## Fe7Co [Im-3m]
LAK results
net spin moment: 2.6 Bohr magnetons per atom

## VOCl [Pmmn], sheet, 1 layer
DFT-PBEsol results
net spin moment: 0.7 Bohr magnetons per atom

## Cu2 Mn1 Sn1(001) [Cmcm, #63], 4.3 Å slab
DFT (r2SCAN) results
net spin moment: 1.1 Bohr magnetons per atom

## Fe2 O3 [R-3c, #167]
DFT-PBE results
net spin moment: 0.4 Bohr magnetons per atom
lab value: Fe2 O3 (γ, spinel, Fd-3m): saturation moment per atom 0.46 μB

## Ni1 Pd3 [C2/c, #15]
DFT-PBEsol results
net spin moment: 0.5 Bohr magnetons per atom

## L10 CoPt [P4/mmm], (110) surface, 9.5 Å film
WC results
net spin moment: 1.2 Bohr magnetons per atom

## Co6 Cu1 [R-3m, #166]
DFT-PBEsol results
net spin moment: 1.4 Bohr magnetons per atom

## hexagonal MnTe(11-20), 6.3 Å slab
DFT-PBEsol results
remark: not the ground state
net spin moment: 2.1 Bohr magnetons per atom

## CrTaO4 [Pmn21], (100) surface, 7.6 Å film
WC results
net spin moment: 0.5 Bohr magnetons per atom

## CrFeS2 [P-3m1]
RPBE results
net spin moment: 1.5 Bohr magnetons per atom

## L12 Fe3Ni(111) [Pm-3m, #221], 4.1 Å slab
DFT-PBEsol results
net spin moment: 2.2 Bohr magnetons per atom

## Co1 Fe1, (110)-cut slab, thickness ≈ 12 Å, Ti substituted for the outermost Fe
DFT-PBEsol results
net spin moment: 1.4 Bohr magnetons per atom

## D019 Fe3Ga(0001), 4.1 Å slab
DFT-PBEsol results
net spin moment: 1.8 Bohr magnetons per atom

## Ag1 Co3 [Pmmn, #59]
DFT-PBEsol results
net spin moment: 1.3 Bohr magnetons per atom

## γ-Ni(001), 6.9 Å slab
DFT-PBEsol results
net spin moment: 0.7 Bohr magnetons per atom

## N1 Ta1, (11-20)-cut slab, thickness ≈ 10 Å, V substituted for the outermost Ta
DFT-PBEsol results
net spin moment: 0.2 Bohr magnetons per atom

## MnGaSn [P4/nmm], (100) surface, 4.0 Å film
DFT (LDA) results
net spin moment: 0.9 Bohr magnetons per atom

## L12 Pd3Fe
DFT (r2SCAN) results
net spin moment: 1.1 Bohr magnetons per atom
lab value: saturation moment per atom 1.1 μB (Cu3Au type, atomically ordered, low temperature)

## MnCoFe3Ni3 [P-4m2]
DFT (r2SCAN) results
net spin moment: 2.0 Bohr magnetons per atom

## Fe, (111)-cut slab, thickness ≈ 7 Å, Ru substituted for the outermost Fe
LDA (VWN) results
net spin moment: 1.8 Bohr magnetons per atom

## C1b MnPtSb(110), 8.8 Å slab
DFT-PBE results
net spin moment: 1.3 Bohr magnetons per atom

## huebnerite MnWO4
PBE+U results
net spin moment: 0.8 Bohr magnetons per atom

## Ag1 Cr1 Te2(11-20) [R3m, #160], 8.2 Å slab
DFT (r2SCAN) results
net spin moment: 0.8 Bohr magnetons per atom

## antiperovskite Mn3GaC [Pm-3m]
DFT (r2SCAN) results
net spin moment: 1.9 Bohr magnetons per atom
lab value: saturation moment per atom 0.852 μB (cubic perovskite, ferromagnetic cubic phase)

## RhCo [R-3m]
DFT-PBEsol results
net spin moment: 1.2 Bohr magnetons per atom

## Al3FeCo2Ni2 [I4mm]
DFT-PBEsol results
net spin moment: 0.6 Bohr magnetons per atom

## Bi1 Fe6 Sn1 [P-6m2, #187]
DFT-PBE results
net spin moment: 1.8 Bohr magnetons per atom

## Fe2 Se1 Te1(11-20) [P-6m2, #187], 7.8 Å slab
DFT-PBEsol results
net spin moment: 0.8 Bohr magnetons per atom

## Pt2 Se6 V1 [C2/m, #12], two-dimensional structure, 1 layer thick
r2SCAN+rVV10 results
remark: doubtful: the cell's symmetry or starting geometry may have kept it from a lower structure
net spin moment: 0.1 Bohr magnetons per atom

## Nb1 O4 Ti1(100) [I-4m2, #119], 5.9 Å slab
revPBE results
net spin moment: 0.0 Bohr magnetons per atom

## fcc Co
DFT (LDA) results
net spin moment: 1.6 Bohr magnetons per atom
lab value: saturation moment per atom 1.7 μB (fcc, approximate value)

## Co4 Fe1 Pd1 [Cm, #8]
DFT-PBEsol results
net spin moment: 1.6 Bohr magnetons per atom